* RbPbIBr2 (space group P4/mbm): r2SCAN shifted to the HSE06 gap + spin-orbit coupling theoretical onset above band gap 0.08 eV, onset of direct absorption at 10 per μm 2.41 eV, direct absorption at 589 nm 3.8 per μm, efficiency of an ideal solar cell 0.5 μm thick by direct absorption 29.6 %